Computed values

wurtzite AlN in P63mc, B on Al's site next to Li on Al's site, charge -1, spin 1/2, about C1 symmetry, nucleus: Al with 4 N at 1.86 to 1.96 Å, 1.96 Å from the atom with the most spin; HSE06; quadrupole coupling eQVzz/h of ²⁷Al 6.95 MHz; field-gradient asymmetry η 0.61; net spin on the atom (in its Voronoi cell) 0.001 electrons; net s spin on the atom (in its PAW sphere) -0.003 electrons; net p spin on the atom (in its PAW sphere) -0.005 electrons; net d spin on the atom (in its PAW sphere) 0.003 electrons
corundum (Al₂O₃), defect pair of C at the O position and Si at the Al position, charge 0, spin 1/2, about C1 symmetry, nucleus: Al with 5 O at 1.86 to 2.04 Å and 1 C at 2.00 Å, 2.0 Å from the atom with the most spin; HSE06; quadrupole coupling eQVzz/h of ²⁷Al -11.1 MHz; field-gradient asymmetry η 0.28; net spin on the atom (in its Voronoi cell) 0.024 electrons; net s spin on the atom (in its PAW sphere) 0.004 electrons; net p spin on the atom (in its PAW sphere) 0.007 electrons; net d spin on the atom (in its PAW sphere) 0.005 electrons